With vdW-DF-C09, we obtain for Ta7Mo [C2/m] a density of states within about 0.2 eV of the Fermi level of 1.120 states/eV per atom.